Calculated properties

According to RPBE//r2SCAN+rVV10, the ligand transfer F* + Hhfac → hfac* + HF, which hands hfac to a top Sn atom (originally bonded to 5 O and 1 F) on fluorinated rutile SnO₂(110) slab with 9.3 surface F per nm² (1.29 nm² cell) (remark: r2SCAN+rVV10 missed its lab check on barriers; a lower path may exist; its electronic state is in doubt; sensitive to the slab's thickness) has an overall barrier height with desorption, max(Ej − Ei) for state j after state i of 1.85 eV. At the ωB97M-V//r2SCAN+rVV10 level, the ligand transfer F* + SOCl2 → Cl* + SOFCl, which hands Cl to a top Zr atom (originally bonded to 5 F and 3 O) on surface-fluorinated monoclinic ZrO₂(-111) (F coverage: 18.0 atoms/nm²) (1.33 nm² cell) (remark: r2SCAN+rVV10 missed its lab check on barriers; a lower path may exist; other bonds change too; the barrier may be largely the molecule's release from another site; the ligand ends on another atom; the products lie above the transition state; the saddle covers only part of the step; the saddle may be that of another motion; the starting site has a lower form; the surface is metastable, as it has a lower form) shows an overall barrier height with desorption, max(Ej − Ei) for state j after state i of 1.08 eV. According to RPBE//r2SCAN+rVV10, the etch step (*N)2(*NH)SiF + HF(g) + NH3(g) → (*N)(*NH)SiF2 + *NH + NH3(g) (HF breaking the Si-N back bond (to *N), with NH3 as the proton's relay) on β-Si₃N₄(0001) passivated by 6.0 NH₂ and 6.0 NH per nm² (1.50 nm² cell) (remark: r2SCAN+rVV10 missed its lab check on barriers; a better way to the gas may need less; a higher saddle may lie on the way; the saddle covers only a later part of the step) has an overall barrier height with desorption, max(Ej − Ei) for state j after state i of 1.39 eV. At the rev-vdW-DF2//r2SCAN+rVV10 level, the reaction O-H* + SiH2(NEt2)2 → O-SiH2(NEt2)* + HNEt2 (first ligand exchange) on wurtzite ZnO(10-10), hydroxylated with 3.0 nm⁻² terminal OH, 3.0 nm⁻² bridging OH and 3.0 nm⁻² H₂O (1.34 nm² cell) (remark: r2SCAN+rVV10 missed its lab check on barriers; a higher saddle may lie on the way; a lower path may exist; the path ends above the lowest product, and the step's own rise may be far lower) shows an overall kinetic barrier for reaction and desorption (largest cumulative climb between any state and a later one) of 0.93 eV. At the r2SCAN+rVV10 level, the reaction O-H* + In(NMe2)3 → O-In(NMe2)2* + HNMe2 (first ligand exchange) on hydroxylated β-Ga2O3(010), with 5.8 terminal OH and 5.8 bridging OH per nm² (1.37 nm² cell) (remark: this method missed its lab check on barriers; a barrierless path may exist; a more strongly bound state lies off this path; the path ends above the lowest product, and the step's own rise may be far lower) shows an overall kinetic barrier for reaction and desorption (largest cumulative climb between any state and a later one) of 0.46 eV. According to HSE06-D3(BJ)//r2SCAN+rVV10 with a CCSD(T) cluster correction, the etch step (*Ge)Si(OH)3 + H(g) → *Ge• + SiH(OH)3(g) (H• breaking the last Si-Ge back bond, from the Si side) on Ge(111) with one H on each top Ge atom (1.25 nm² cell) (remark: this method missed its lab check on barriers; no saddle was found; semilocal DFT tends to lower or remove radicals' barriers) has an overall barrier height with desorption, max(Ej − Ei) for state j after state i of 0.29 eV. At the RPBE on rescaled rev-vdW-DF2 geometries level, inward diffusion of H at the Si/Ti-terminated C54-TiSi₂(131) surface (axes a < b < c, the most weakly bound atom of an adsorbed layer of 9.5 H atoms/nm² (7 per cell), with the others left on the surface, from its most stable site up to 2.15 Å deep to that 2.15 to 4.3 Å deep) (remark: not checked against measurements) shows an effective barrier for the overall process, ZPE not included of 0.46 eV. According to r2SCAN+rVV10, the etch step (*O)2SiF2 + HF(g) + NH3(g) → (*O)SiF3 + *OH + NH3(g) (HF breaking the Si-O back bond, with NH3 as the proton's relay) on a-SiO₂, surface OH number density = 4.1 per nm² (at a site where one Si atom starts bonded to F at 1.58, F at 1.58, O at 1.59, O at 1.61 Å, 1.45 nm² cell) (remark: this method missed its lab check on barriers; a barrierless path may exist; a better way to the gas may need less; a higher saddle may lie on the way; one patch of a glass that a learned potential made; one site of one small amorphous model; the reference surface relaxed to a lower form; the saddle covers only a later part of the step; the surface is metastable, as it has a lower form) has an overall barrier height with desorption, max(Ej − Ei) for state j after state i of 1.68 eV. At the r2SCAN+rVV10 on rescaled rev-vdW-DF2 geometries level, P diffusion toward the bulk at the Rh(111) surface (1.8 P atoms/nm², from its most stable site on the surface to that 2.15 to 4.3 Å deep) (remark: not checked against measurements; the slab may have a lower magnetic state; the saddle leads to a state with a displaced host atom) shows an effective barrier for the overall process, ZPE not included of 3.85 eV. According to rev-vdW-DF2//r2SCAN+rVV10, the ligand transfer F* + Ga(CH3)3 → CH3* + GaF(CH3)2, which hands CH3 to a top La atom (originally bonded to 9 F) on LaF₃(0001) surface (1.33 nm² cell) (remark: r2SCAN+rVV10 missed its lab check on barriers; a higher saddle may lie on the way; a lower path may exist; the ligand ends on another atom) has an overall barrier height with desorption, max(Ej − Ei) for state j after state i of 2.38 eV. At the ωB97M-V//r2SCAN+rVV10 level, the ligand transfer F* + TiCl4 → Cl* + TiFCl3, which hands Cl to a top Ca atom (originally bonded to 7 F) on CaF2(111) (1.52 nm² cell) (remark: r2SCAN+rVV10 missed its lab check on barriers; a higher saddle may lie on the way; a more strongly bound state lies off this path) shows an overall barrier height with desorption, max(Ej − Ei) for state j after state i of 1.06 eV. At the BEEF-vdW on rescaled rev-vdW-DF2 geometries level, inward diffusion of N at the stepped Ir(211) surface (the most weakly bound atom of an adsorbed layer of 5.5 N atoms/nm² (4 per cell), with the others left on the surface, from its most stable site on the surface to that up to 2.15 Å deep) (remark: not checked against measurements; metastable, as a structure with two adatoms bonded lies lower) shows an effective barrier for the overall process, ZPE not included of 2.09 eV. At the RPBE//r2SCAN+rVV10 level, the reaction Si-H* + Zr(NEtMe)4 → Si-NEtMe* + ZrH(NEtMe)3 (ligand's swap with surface hydrogen) on Si(100)-(2×1), with one H on each dimer atom (1.18 nm² cell) (remark: not checked against measurements; the saddle covers only part of the step) shows an overall kinetic barrier (largest E_later − E_earlier over all pairs of states, counting desorption) of 2.07 eV. According to rev-vdW-DF2//r2SCAN+rVV10, the etch step *In + *OH + HF(g) + HF(g) → *In-F + HF(g) + H2O(g) (HF turning OH into H2O, with a second HF as the proton's relay) on hydroxylated bixbyite In₂O₃ (111) surface at a bridging-OH density of 3.4 nm⁻² (1.78 nm² cell) (remark: not checked against measurements; a barrierless path may exist; a higher saddle may lie on the way; includes a rearrangement after desorption; the saddle covers only a later part of the step; the saddle may be that of another motion) has an overall barrier height (greatest energy of any state above any preceding one, desorption steps included) of 1.70 eV. At the r2SCAN+rVV10 level, the ligand transfer F* + Sn(CH3)4 → CH3* + SnF(CH3)3, which hands CH3 to a top Hf atom (originally bonded to 6 F) on HfF₄(100) surface (1.52 nm² cell) (remark: this method missed its lab check on barriers; a more strongly bound state lies off this path) shows an overall barrier height with desorption, max(Ej − Ei) for state j after state i of 1.82 eV. According to RPBE on rescaled rev-vdW-DF2 geometries, outward migration of B at the FM Ni(111) surface (2.1 B atoms/nm², from its most stable site 2.15 to 4.3 Å deep to that up to 2.15 Å deep) (remark: not checked against measurements) has an effective barrier for the overall process, ZPE not included of 1.42 eV. According to BEEF-vdW on rescaled rev-vdW-DF2 geometries, penetration of atomic nitrogen into the aluminum-terminated (110) surface of Al₃Ta (the most weakly bound atom of an adsorbed layer of 4.3 N atoms/nm² (3 per cell), with the others left on the surface, from its most stable site up to 2.15 Å deep to that 2.15 to 5 Å deep) (remark: not checked against measurements) has an effective barrier for the overall process, ZPE not included of 1.65 eV. At the r2SCAN+rVV10 level, the reaction O-H* + O-Si(SiCl3)Cl2* → (O)2Si(SiCl3)Cl* + HCl (later ligand exchange; following O-H* + Si2Cl6 → O-Si(SiCl3)Cl2* + HCl; the grafted Si is bonded to two O and one OH of the surface; SiCl3 = trichlorosilyl) on hydroxylated monoclinic HfO2(001), with 7.6 bridging OH per nm² (1.06 nm² cell) (remark: this method missed its lab check on barriers; the path ends above the lowest product, and the step's own rise may be far lower; the products lie above the transition state; the saddle covers only part of the step; the saddle may be that of another motion) shows an overall kinetic barrier (largest E_later − E_earlier over all pairs of states, counting desorption) of 2.20 eV. According to RPBE on rescaled rev-vdW-DF2 geometries, near-surface C out-diffusion in Ti(0001) (1.9 C atoms/nm², from its most stable site up to 2.15 Å deep to that on the surface) (remark: the same calculation in rev-vdW-DF2 missed its lab check; magnetic, but relaxed without spin) has an effective barrier for the overall process, ZPE not included of 0.94 eV. At the RPBE on rescaled rev-vdW-DF2 geometries level, penetration of atomic hydrogen into the silicon-terminated (110) surface of Mo₃Si (the most weakly bound atom of an adsorbed layer of 10.3 H atoms/nm² (7 per cell), with the others left on the surface, from its most stable site up to 2.15 Å deep to that 2.15 to 4.3 Å deep) (remark: not checked against measurements) shows an effective barrier for the overall process, ZPE not included of 0.77 eV. At the BEEF-vdW on rescaled rev-vdW-DF2 geometries level, near-surface N out-diffusion in Ru(10-10) (the most weakly bound atom of an adsorbed layer of 10.1 N atoms/nm² (7 per cell), with the others left on the surface, from its most stable site 2.15 to 4.3 Å deep to that up to 2.15 Å deep) (remark: not checked against measurements; the saddle leads to a state with another adatom moved) shows an effective barrier for the overall process, ZPE not included of 0.94 eV. At the ωB97M-V//r2SCAN+rVV10 level, the ligand transfer F* + SiHCl(CH3)2 → Cl* + SiHF(CH3)2, which hands Cl to a top Ga atom (originally bonded to 3 N and 3 F) on GaN(0001) with F at three quarters of a monolayer relative to the top Ga layer (1.40 nm² cell) (remark: r2SCAN+rVV10 missed its lab check on barriers; a barrierless path may exist; a higher saddle may lie on the way; a more strongly bound state lies off this path; other bonds change too; the polar slab has an unscreened field) shows an overall barrier height with desorption, max(Ej − Ei) for state j after state i of 1.29 eV. At the r2SCAN+rVV10 level, the etch step *Al + *OH + HF(g) → *Al-F + H2O(g) (HF turning OH into H2O) on hydroxylated α-Al₂O₃(1-102) with surface densities of 4.1 nm⁻² terminal OH and 4.1 nm⁻² bridging OH (1.22 nm² cell) (remark: not checked against measurements; a better way to the gas may need less; no saddle was found) shows an overall barrier height (greatest energy of any state above any preceding one, desorption steps included) of 1.85 eV. At the r2SCAN+rVV10 on rescaled rev-vdW-DF2 geometries level, outward hopping of atomic phosphorus at Si-terminated tetragonal MoSi₂(112) (1.2 P atoms/nm², from its most stable site up to 2.15 Å deep to that on the surface) (remark: not checked against measurements; a host atom moved far off its site; metastable, as a structure with a displaced host atom lies over 1 eV lower; the saddle leads to a state with a displaced host atom) shows an effective barrier for the overall process, ZPE not included of 0.09 eV. According to BEEF-vdW on rescaled rev-vdW-DF2 geometries, outward diffusion of C at the Al-terminated γ-TiAl(110) surface (indices of the four-atom cell, 1.5 C atoms/nm², from its most stable site up to 2.15 Å deep to that on the surface) (remark: not checked against measurements) has an effective barrier for the overall process, ZPE not included of 2.20 eV. According to RPBE on rescaled rev-vdW-DF2 geometries, the inward N diffusion step at the NiAl(110) surface terminated by Al and Ni (the most weakly bound atom of an adsorbed layer of 5.7 N atoms/nm² (4 per cell), with the others left on the surface, from its most stable site on the surface to that up to 2.15 Å deep) (remark: not checked against measurements) has an effective barrier for the overall process, ZPE not included of 1.58 eV. According to r2SCAN+rVV10 on rescaled rev-vdW-DF2 geometries, near-surface diffusion of N away from the bulk in Si/Ti-terminated Ti₅Si₃(0001) (the most weakly bound atom of an adsorbed layer of 4.2 N atoms/nm² (2 per cell), with the others left on the surface, from its most stable site up to 2.15 Å deep to that on the surface) (remark: not checked against measurements; the slab may have a lower magnetic state; a whole plane shifted sideways, so it may depend on the slab's size; a lower route may have been missed) has an effective barrier for the overall process, ZPE not included of 3.23 eV. At the RPBE//r2SCAN+rVV10 level, the ligand transfer F* + Zn(C2H5)2 → C2H5* + ZnF(C2H5), which hands C2H5 to a top Li atom (originally bonded to 5 F) on LiF(100) surface (1.18 nm² cell) (remark: r2SCAN+rVV10 missed its lab check on barriers; a higher saddle may lie on the way; no saddle was found) shows an overall barrier height with desorption, max(Ej − Ei) for state j after state i of 2.66 eV. According to r2SCAN+rVV10 on rescaled rev-vdW-DF2 geometries, outward F diffusion at the Ni-terminated (100) surface of δ-Ni₂Si (axes b < a < c, the most weakly bound atom of an adsorbed layer of 9.6 F atoms/nm² (5 per cell), with the others left on the surface, from its most stable site up to 2.15 Å deep to that on the surface) (remark: not checked against measurements; the layer reconstructs the surface, and other reconstructions may be lower; a whole plane shifted sideways, so it may depend on the slab's size; the saddle leads to a state with another adatom moved) has an effective barrier for the overall process, ZPE not included of 0.23 eV. According to r2SCAN+rVV10 on rescaled rev-vdW-DF2 geometries, H diffusion toward the bulk at the Mo(100) surface (1.3 H atoms/nm², from its most stable site on the surface to that up to 2.15 Å deep) (remark: the same calculation in rev-vdW-DF2 missed its lab check) has an effective barrier for the overall process, ZPE not included of 1.45 eV. At the RPBE//r2SCAN+rVV10 level, the ligand transfer F* + SiHCl(CH3)2 → H* + SiFCl(CH3)2, which hands H to a top Mg atom (originally bonded to 5 F) on MgF2(110) (1.58 nm² cell) (remark: r2SCAN+rVV10 missed its lab check on barriers; a lower path may exist; the barrier may be largely the molecule's release from another site; the ligand ends on another atom) shows an overall barrier height with desorption, max(Ej − Ei) for state j after state i of 1.81 eV. According to RPBE on rescaled rev-vdW-DF2 geometries, inward diffusion of B at the Si-terminated MnP-type RhSi(011) surface (axes b < a < c, 1.3 B atoms/nm², from its most stable site up to 2.15 Å deep to that 2.15 to 4.3 Å deep) (remark: not checked against measurements; metastable, as a structure with a displaced host atom lies lower) has an effective barrier for the overall process, ZPE not included of 1.30 eV.